Q: What does optB88-vdW give for a 2D slab of HfS$_2$Se$_2$Sn (#6) (1-layer-thick film) (remark: doubtful)?
A: The work function is 6.04 eV.